Calculated properties

When an interstitial F atom just below the stepped (211) surface of iridium (weakest-bound of 7 F_ads per cell (9.6 nm⁻²) taken to its lowest-energy site with depth between 2.15 and 4.3 Å, the rest remaining F_ads) is calculated with rev-vdW-DF2, the smallest of the three fluorine vibration frequencies in the rigid-lattice approximation is 407 1/cm, the middle of three vibrational eigenfrequencies with only the F atom free to move is 425 1/cm and the wavenumber ν̃ of the highest of three localised fluorine vibrations in a static lattice is 454 1/cm. We ran rev-vdW-DF2 on atomic F on the Si/Ti-terminated C54-TiSi2(131) surface (axes a < b < c, the most weakly bound atom of an adsorbed layer of 9.5 F atoms/nm² (7 per cell), with the others left on the surface, most stable site) (remark: metastable, as a structure with a displaced host atom lies lower) and found that its smallest of the three fluorine vibration frequencies in the rigid-lattice approximation is 116 1/cm, its middle of three vibrational eigenfrequencies with only the F atom free to move is 187 1/cm and its wavenumber ν̃ of the highest of three localised fluorine vibrations in a static lattice is 611 1/cm. When an extra F atom in amorphous W36Si14N50 (in one cell, at the most stable site, with nearby atoms Si 1.62, Si 2.47, N 2.53 Å away) is calculated with r²SCAN (remark: a most stable site has a host atom moved to another place, and a lower one may have been missed; a learned potential made the glass), the lowest of the three local vibrational mode (LVM) frequencies of F in the frozen host is 207 1/cm, the rigid-host ν_vib(F) for the middle of the three modes is 261 1/cm and the wavenumber of the highest of three localised fluorine modes in a rigid host is 646 1/cm.